Calculated properties

- wurtzite AlN containing 41.7 at.% scandium relative to total cations, (0001) film, in-plane biaxial strain -3%, a single quasi-random Al28Sc20N48 configuration: LDA (remark: the same calculation in r2SCAN+rVV10 missed its lab check) electromechanical coupling kt² 13.5 %
- (0001)-oriented α-quartz SiO2 with 2 Cl in place of each of 2.8 O atoms per nm² of its originally bare, siloxane-bridged surface, 1.44 nm² surface cell: HSE06//r2SCAN+rVV10 (remark: a rebuilt layer, which a real surface needn't reach) shift of the vacuum level from the unmodified surface (against the potential deep in the slab) 0.04 eV
- substitutional N at the O site in low-density amorphous InGaZnO4 (ρ = 5.24 g/cm³), O site, d(Ga–O) = 1.84, 1.84 Å and d(Zn–O) = 2.04 Å in the defect-free cell: DD-PBE0 (remark: a learned potential made the glass; not checked against measurements, and a related check on crystals missed; one site in one model) reaction energy of filling the O vacancy (negative if favourable) (from ½N2, charge 0 when empty and -1 when filled, Fermi level at the conduction band minimum) 0.04 eV, reaction energy of filling the O vacancy (negative if favourable) (from ½N2, charge +2 when empty and -1 when filled, Fermi level at the conduction band minimum) -1.87 eV
- surface reaction CH2CH(CH2)O* + O* ⟶ CH2CH(CH)O* + OH* on the Ir(111) slab: harmonic transition-state theory on RPBE//rev-vdW-DF2 log10 of the forward rate constant in s⁻¹ (200 °C, per site at unit coverages) 0.1, log10 of the forward rate constant in s⁻¹ (300 °C, per site at unit coverages) 2.4, log10 of the forward rate constant in s⁻¹ (400 °C, per site at unit coverages) 4.0, log10 of the backward rate constant in s⁻¹ (300 °C, per site at unit coverages) 7.8
- (2×2)-O/Ru(0001) (0.25 ML, hcp hollow), Si atom (in Cl2Si; bonded to 2 Cl, and to O and Ru of the surface) of reacted SiHCl3 (split into Cl2Si (on O and Ru), H (on Ru) and Cl (on Ru)), adsorbed at an areal density of 0.99/nm²: r2SCAN ΔSCF on r2SCAN+rVV10 geometries (remark: not checked against measurements; other products may be lower) core-level Si 2p3/2 binding-energy shift (relative to Si bonded to H and 3 Cl in gaseous SiHCl3, after adding the adsorbate-free surface's work function) -3.69 eV, initial-state part of the Si 2p3/2 shift (relative to Si bonded to H and 3 Cl in gaseous SiHCl3, after adding the adsorbate-free surface's work function) -0.81 eV, final-state (screening) part of the Si 2p3/2 shift (relative to Si bonded to H and 3 Cl in gaseous SiHCl3, after adding the adsorbate-free surface's work function) -2.88 eV
- the reaction CH3C(C)O* + O* → CH2C(C)O* + OH* on Mo(321): rev-vdW-DF2 C-H distance in the transition state (breaking bond) 1.52 Å, H-O distance in the transition state (forming bond) 1.17 Å, magnitude of the transition state's imaginary frequency (rigid slab) 1218 cm-1, net Bader charge on the adsorbate in the transition state -2.22 e, zero-point correction to the forward barrier -0.13 eV
- formation of [Ni(C6H5O)(H2O)5]⁺ from [Ni(H2O)6]²⁺ and C6H5O⁻ with release of H2O in aqueous solution, ligand, in any protonation state: phenolate: PBE0-D3(BJ)/SMD//B3LYP-D4 with 12 explicit outer waters (remark: the same calculation in ωB97M-V/SMD missed its lab check; the method's mean absolute error on like measurements is 2.2 log units) log10 of the binding constant at 25 °C 5.3
- Σ33 [11-2](714) symmetrical tilt grain boundary in face-centered cubic copper: PBEsol (remark: the same calculation in r2SCAN missed its lab check) grain boundary energy 0.942 J/m²
- monoclinic (P21/c) HfO2 with La on 6.25% of the cation sites and Ta on 6.25% of the cation sites, stress-free, one quasi-random Hf28La2Ta2O64 cell: r2SCAN+rVV10 (remark: not checked against measurements) mean optical permittivity 4.65
- In2O3 in the amorphous phase, O atom (neighbours In at 2.13 Å (which has 5 O), In at 2.15 Å (6 O), In at 2.51 Å (6 O), In at 2.54 Å (6 O); 1.97 Å from the defect) at an O vacancy (charge +2; the missing O was bonded to 4 In; nearest metals In at 2.0 Å, In at 2.4 Å, In at 2.5 Å, In at 2.7 Å and In at 3.2 Å), broadening = 1 eV, energy calibrated to expt. ZnO peak: LAK with a full core hole on r2SCAN geometries (remark: not checked against measurements; a learned potential made the glass; includes a lasting rearrangement of the glass) peak cross-section of the O K-edge absorption (1st of 3 peaks) 1.34 Mb, peak cross-section of the O K-edge absorption (2nd of 3 peaks) 0.64 Mb, peak cross-section of the O K-edge absorption (3rd of 3 peaks) 0.46 Mb
- Si42C10O64 model of amorphous silicon oxycarbide containing 9 at.% carbon and no hydrogen, one H2O molecule: transition-state theory on PBE0-D3(BJ) on r2SCAN+rVV10 geometries (remark: not checked against measurements; the glass is a bond-switching model; may hold only below about 10^1 Pa; for the intact gas, which may also react with the glass; uncertain by an order of magnitude or more; a real film may be far more permeable; in some cells the gas only turns or shifts at the saddle, or the top is approximate, as no saddle converged) log10 of the permeability in mol/(m s Pa) (dilute gas, 25 °C, median over 5 cells) -17.0
- a-InGaZnO (In:Ga:Zn = 1:3:2) with one O atom replaced by F, fourfold-coordinated O site, originally 1.79 Å from Ga, 1.94 and 2.10 Å from two Zn, 2.41 Å from In, Fermi level at the bottom of the conduction band, ½F2 and ½O2 as references: DD-PBE0 (remark: a learned potential made the glass; not checked against measurements; one site in one model) formation energy (charge +1) -0.13 eV
- single layer of SnS-type SnS, at +1% biaxial strain, uniform polarization reversal at fixed lattice, s is the path length over all atoms: r2SCAN+rVV10 (remark: not checked against measurements) polar displacement of the metals along the armchair axis at s = 0.13 Å 0.39 Å, polar displacement of the metals along the armchair axis at s = 0.33 Å 0.25 Å, polar displacement of the metals along the armchair axis at s = 0.5 Å 0.13 Å, polar displacement of the metals along the armchair axis at s = 0.71 Å 0.03 Å, polar displacement of the metals along the armchair axis at s = 0.86 Å 0.00 Å
- gas-phase dissociation Si(NMe2)2(OiPr) → Si(NMe2)(OiPr) + NMe2: ωB97M-V//ωB97X-D3(BJ) (remark: not checked against measurements) bond dissociation energy at 0 K 1.74 eV
- non-crystalline Al2O3 carrying 7.2 OH per nm² of surface, C atom (in C12H33HfN4; bonded to 2 H, N and C; C-N 1.46 Å, C-C 1.53 Å; one of 3 alike) of reacted Hf(NEtMe)4 (turned into C12H33HfN4 (with H from the slab, on O)), adsorbed at an areal density of 0.45/nm²: r2SCAN on r2SCAN+rVV10 geometries (remark: one small patch, and a learned potential made the glass; the surface is metastable, as it has a lower form; other products may be lower) Bader charge of C (ground state) 0.42 e, Bader charge of C (with the core hole, counting its charge) -0.74 e, adsorbate's gain of Bader electrons with the core hole (which overstates the charge transfer) 0.07, range of the initial-state C 1s shifts over the like atoms (highest less lowest) 0.10 eV
- the reaction Ti(N(CH3)2)(Cp)* → Ti(Cp)* + N(CH3)2* on Al-terminated γ-TiAl(110): harmonic transition-state theory on optB88-vdW//rev-vdW-DF2 (remark: the same calculation in rev-vdW-DF2 missed its lab check on barriers) log10 of the forward rate constant in s⁻¹ (200 °C) 3.2, log10 of the forward rate constant in s⁻¹ (300 °C) 5.0, log10 of the forward rate constant in s⁻¹ (400 °C) 6.3, log10 of the backward rate constant in s⁻¹ (300 °C, per site at unit coverages) 5.3
- Si, zirconium interstitial defect, charge +1, spin 3/2, about Td symmetry, nucleus: Si with 4 Si at 2.34 to 2.47 Å and 1 Zr at 2.81 Å, 2.81 Å from the atom with the most spin, mean of 6 alike: HSE06 (remark: the isotropic part lacks core polarization) isotropic ²⁹Si hyperfine coupling a -0.35 MHz, axial ²⁹Si hyperfine coupling b (A∥ = a + 2b) -4.17 MHz
- amorphous InGaZnO_x (In/Ga/Zn molar ratio 2/3/1), In atom (neighbours O at 2.10, 2.13, 2.15, 2.20 and 2.33 Å; nearest metal Ga at 3.14 Å; 2.56 Å from the defect) at an O vacancy (charge +1; the missing O was bonded to 2 In and 1 Ga; nearest metals Ga at 1.6 Å, In at 2.5 Å, In at 2.6 Å, Zn at 2.9 Å and Ga at 2.9 Å): r2SCAN (remark: not checked against measurements; a learned potential made the glass; this method's Ga and In couplings were 30 to 70% too small in two measured radicals; the isotropic part lacks core polarization; this form is never the stable one in HSE06) isotropic ¹¹⁵In hyperfine coupling 579 MHz, principal ¹¹⁵In hyperfine value (smallest in size) 550 MHz, principal ¹¹⁵In hyperfine value (middle in size) 556 MHz, principal ¹¹⁵In hyperfine value (largest in size) 633 MHz
- adsorbed NH3 + adsorbed Cl → adsorbed NH2 + adsorbed HCl on Si-terminated tetragonal MoSi2(112): rev-vdW-DF2 (remark: this method missed its lab check; a lower minimum lies just before the saddle) activation barrier from the separately adsorbed reactants 1.20 eV
- gaseous GaH3(NMe3)⁺, doublet, cation of: trihydrido(trimethylamine)gallium: ωB97X-D3(BJ) highest Hirshfeld spin population on one lone H on the central Ga 0.33, Hirshfeld spin population on the trimethylamine ligand 0.03
- free pair of neutral zinc and bromine atoms, lowest state found, impact parameter b = 0, vs. Ecm: scalar-relativistic MP2 (remark: not checked against measurements) distance of closest approach (at 1 eV) 1.768 Å, distance of closest approach (at 3 eV) 1.674 Å, distance of closest approach (at 10 eV) 1.498 Å, distance of closest approach (at 30 eV) 1.280 Å, distance of closest approach (at 100 eV) 1.018 Å, distance of closest approach (at 300 eV) 0.803 Å
- Zn/Ti co-substituted wurtzite GaN with cation-site fractions of 12.5% Zn and 12.5% Ti, cell and ions relaxed to zero stress, single Ga36Zn6Ti6N48 SQS cell: LDA (remark: the same calculation in r2SCAN+rVV10 missed its lab check) optical permittivity perpendicular to c 6.40, optical permittivity along c 6.78
- sinoite (Si2N2O), copper dopant on a silicon site, charge +1, spin 2, about C1 symmetry, nucleus: N with 2 Si at 1.74 to 1.75 Å and 1 Cu at 1.97 Å, 1.97 Å from the atom with the most spin: DD-PBE0 on HSE06 geometries isotropic ¹⁴N hyperfine coupling a 11.8 MHz, axial ¹⁴N hyperfine coupling b (A∥ = a + 2b) 9.16 MHz, quadrupole coupling eQVzz/h of ¹⁴N 4.76 MHz, net spin on the atom (in its Voronoi cell) 0.882 electrons
- non-crystalline HfO2 with 6.7 surface OH groups per square nanometer, H2 adsorbed on a full inhibitor layer of bis(dimethylamino)dimethylsilane (bound by SiMe2(NMe2)2 + H* → SiC4H12N* + C2H7N; 1.7 per nm²), 1.19 nm² supercell: transition-state theory on ωB97M-V//r2SCAN+rVV10 (remark: r2SCAN+rVV10 missed its lab check on layers' densities and losses; one patch of a glass that a learned potential made) log10 of the rate constant of molecular desorption in s⁻¹ (150 °C) 12.2, log10 of the rate constant of molecular desorption in s⁻¹ (250 °C) 12.2, log10 of the rate constant of molecular desorption in s⁻¹ (350 °C) 12.1, log10 of the rate constant of molecular desorption in s⁻¹ (450 °C) 12.1